We ran vdW-DF-cx on a lithium substitutional on nickel (site 1 of 6) in Ni6Pt3Fe2Mn (space group Pmm2) (doped with 8.33% lithium) and found that its mean density of states in a window of roughly ±0.4 eV centred on E_F is 0.837 states/eV per atom, its spin polarisation of the electronic states near the Fermi level is -26.00 %, its net spin magnetisation per cell is 27.5 Bohr magnetons and its maximum local spin moment is 3.454 Bohr magnetons.

We ran PBEsol on a neutral niobium-site vacancy in Nb2HfCN2 (space group P-3m1) (periodic cell with 24 atoms) and found that its mean density of states in a window of roughly ±0.4 eV centred on E_F is 0.298 states/eV per atom.

We ran PBEsol on W substituting for V in rutile VO2 (space group P42/mnm) (under +1.6% of biaxial strain in the (001) plane, 1 in 8) and found that its mean density of states in a window of roughly ±0.4 eV centred on E_F is 0.498 states/eV per atom, its spin polarisation of the electronic states near the Fermi level is 65.25 %, its net spin magnetisation per cell is 8.781 Bohr magnetons and its maximum local spin moment is 1.242 Bohr magnetons.

We ran r²SCAN on IrRu2MoO8 (space group Pm) and found that its mean density of states in a window of roughly ±0.4 eV centred on E_F is 0.437 states/eV per atom, its spin polarisation of the electronic states near the Fermi level is 12.89 % and its maximum local spin moment is 0.994 Bohr magnetons.

We ran vdW-DF-cx on VWS2Se2 (space group P3m1) and found that its mean density of states in a window of roughly ±0.4 eV centred on E_F is 0.326 states/eV per atom, its spin polarisation of the electronic states near the Fermi level is -16.98 % and its maximum local spin moment is 0.685 Bohr magnetons.

We ran PBE on a sulfur substitutional on nitrogen (next to 6 Zr) in NbZr2N3 (space group P-3m1) (1 in every 12 substituted) and found that its mean density of states in a window of roughly ±0.4 eV centred on E_F is 0.372 states/eV per atom.

When O substituting for P in ZrRuP (space group Pnma) (25% O) is calculated with LDA, the mean density of states in a window of roughly ±0.4 eV centred on E_F is 0.634 states/eV per atom.

We ran PBE on SnSi4C3Ge2 (space group P3m1) and found that its mean density of states in a window of roughly ±0.4 eV centred on E_F is 0.162 states/eV per atom.

When a bromine substitutional on sulfur (site 1 of 4) in PtZr3S4Te4 (space group Pm) (1 in every 8 substituted) is calculated with r²SCAN, the mean density of states in a window of roughly ±0.4 eV centred on E_F is 0.215 states/eV per atom.

When ZrOs2 (space group P63/mmc) is calculated with r²SCAN, the mean density of states in a window of roughly ±0.4 eV centred on E_F is 0.854 states/eV per atom.

When Al2TaTi (space group Pmmm) is calculated with PBEsol, the mean density of states in a window of roughly ±0.4 eV centred on E_F is 0.645 states/eV per atom.

We ran r²SCAN on Pt2NiCo (space group I4/mmm) and found that its mean density of states in a window of roughly ±0.4 eV centred on E_F is 0.939 states/eV per atom, its spin polarisation of the electronic states near the Fermi level is -66.87 % and its maximum local spin moment is 2.283 Bohr magnetons.

We ran PBE on TiNbSi4 (space group Amm2) and found that its mean density of states in a window of roughly ±0.4 eV centred on E_F is 0.392 states/eV per atom.

When an oxygen substitutional on nitrogen (next to 4 Ta and 2 W) in WTaN2 (space group Pmm2) (doped with 12.5% oxygen) is calculated with TPSS, the mean density of states in a window of roughly ±0.4 eV centred on E_F is 0.393 states/eV per atom.

We ran PBE on the neutral nitrogen interstitial in L12 Al3Sc (periodic cell with 32 atoms) and found that its mean density of states in a window of roughly ±0.4 eV centred on E_F is 0.355 states/eV per atom.

We ran PBE on a cadmium substitutional on thallium (site 2 of 3) in Tl6Sb5Bi (space group P-4m2) (1 in every 12 substituted) and found that its mean density of states in a window of roughly ±0.4 eV centred on E_F is 0.247 states/eV per atom.

When ordered HgS0.5Te0.5 (space group R3m) is calculated with LAK, the mean density of states in a window of roughly ±0.4 eV centred on E_F is 0.083 states/eV per atom.

We ran r²SCAN on P substituting for B (site 1 of 2) in ScTaB4 (space group Pmmm) (25% P) and found that its mean density of states in a window of roughly ±0.4 eV centred on E_F is 0.366 states/eV per atom.

We ran PBE+D3(BJ) on ordered Ta0.5Nb0.5S0.5Se1.5 (space group P3m1) (remark: doubtful) and found that its mean density of states in a window of roughly ±0.4 eV centred on E_F is 0.666 states/eV per atom.

We ran PBE on CrMoB4 (space group R-3m) and found that its mean density of states in a window of roughly ±0.4 eV centred on E_F is 0.367 states/eV per atom.

When CdO (space group Fm-3m) is calculated with PBEsol, the mean density of states in a window of roughly ±0.4 eV centred on E_F is 0.048 states/eV per atom.

When Ti5CP4 (space group C2/m) is calculated with PBE, the mean density of states in a window of roughly ±0.4 eV centred on E_F is 0.547 states/eV per atom.

We ran r2SCAN+rVV10 on rock-salt ZrN and found that its mean density of states in a window of roughly ±0.4 eV centred on E_F is 0.313 states/eV per atom.

We ran PBEsol on a hafnium substitutional on lanthanum in rock-salt LaTe (space group Fm-3m) (1 in every 16 substituted) and found that its mean density of states in a window of roughly ±0.4 eV centred on E_F is 0.746 states/eV per atom.